Computed values

At the r²SCAN level, an O vacancy (charge +1; the missing O was bonded to 2 In and 1 Ga; nearest metals In at 2.0 Å, Ga at 3.1 Å, In at 3.1 Å, Ga at 3.2 Å and Ga at 3.2 Å) in a-In-Ga-O (cation ratio In:Ga = 1:1) (remark: not checked against measurements; a learned potential made the glass; this form is never the stable one in HSE06) shows a standard deviation of the whole ESR pattern from In, Ga and H hyperfine splittings of 784.3 mT, a standard deviation of the whole ESR pattern from In, Ga and H hyperfine splittings (without the nucleus that adds most) of 18.4 mT and a participation ratio of the spin (as a share of a cell of about 180 atoms) of 0.019. According to HSE06-D3(BJ)//r²SCAN+rVV10, the reaction MoO2Br2 → MoO2Br2* (in which the surface's Si-N bond parts) at a full inhibitor layer of acetic acid (bound by AcOH + NH2* → C2H3O2* + NH3; 4.3 per nm²), less one molecule per cell, on a-Si₃N₄ with 4.3 NH₂/nm² and 4.3 NH/nm² (1.16 nm² cell) (remark: not checked against measurements; its edge-sharing tetrahedra may be unusually reactive; one patch of a glass that a learned potential made; the slab has a lower form) has a transition-state energy (relative to the separated reactants) of -0.40 eV, an activation barrier (from the adsorbed state) of 1.09 eV, a shift of the transition-state energy by the inhibitor (inhibited less uninhibited surface, each at its best site) of 0.03 eV and a reaction energy (from the separated reactants to the adsorbed products) of -1.34 eV. At the HSE06 on r²SCAN geometries level, an O atom (bonded to 3 In; 2.61 Å from the defect) at an O vacancy holding two H (charge 0; as two H on metals; the missing O was bonded to 3 In and 1 Ga; nearest metals Ga at 1.9 Å, In at 2.2 Å, In at 2.3 Å, In at 2.5 Å and In at 3.4 Å) in a-In-Ga-O (cation ratio In:Ga = 2:1) (remark: such values missed their lab check; a learned potential made the glass) shows a quadrupole coupling C_Q of ¹⁷O of 5.14 MHz. At the HSE06 ΔSCF level, a Si atom (bonded to 3 O at 1.63 to 1.64 Å and 1 Si at 2.46 Å; 1.4 Å from the defect's centre; 3.8 Å into the amorphous SiO2 from the interface) at an O vacancy (charge 0; 4.0 Å into the amorphous SiO2 from the interface) in a stack of SiO₂ on (11-20)-oriented SiC (4H polytype) (remark: atoms' shifts narrowly missed their lab check; one small model of the interface; the frozen core made Si's shifts 12% too large in test molecules) shows a core-level Si 2p binding-energy shift (relative to the same atom without the defect) of -0.59 eV.